Calculated properties

Task: estimate the r²SCAN result for C grain-boundary diffusion in the (11-24)[1-100] symmetric tilt GB of HCP Ru (remark: this method missed its lab check).
Answer: segregation energy from its most stable site in bulk Ru (negative if bound) -1.42 eV